First-principles data

| formula | space group | case | theory | result |
|---|---|---|---|---|
| Dy-Rh-In compound DyRhIn5 | P4/mmm, tetragonal | (100) surface plane, half a plane of In termination above DyRhIn2 | DFT (r2SCAN) | out-of-plane displacement of outer indium atoms (positive away from the slab centre) 0.01 Å |
| Ni2W(CN)8 | I4/mcm | (211) surface, ending in C over N, C and C | DFT (r2SCAN) | out-of-plane displacement of outer carbon atoms (positive away from the slab centre) -1.13 Å |